{"formula": "m-ZrO2", "case": "nearest-neighbor C(O)–F(O) pair, charge 0, spin 1/2, on the O site with 4 Zr at a mean 2.21 Å and the O site with 3 Zr at a mean 2.09 Å, about C1 symmetry, nucleus: Zr with 6 O at 2.08 to 2.26 Å and 1 C at 2.27 Å, 2.27 Å from the atom with the most spin", "xc": "HSE", "remark": "this charge is never the stable one", "net f spin on the atom (in its PAW sphere) [electrons]": 0.001}